Calculated properties

r2SCAN predicts that a (001)-oriented surface of scheelite-type calcium molybdate (8.5 Å film) has a mean distance to the nearest neighbour of 1.877 Å, a distance between the film's outermost nuclei of 7.549 Å and a shortest distance between two atoms of 1.753 Å.
r2SCAN predicts that a (100)-oriented surface of Pu2Ni2In (P4/mbm) (10.6 Å film) (remark: not the ground state) has a magnetic moment of 2.05 μB/atom.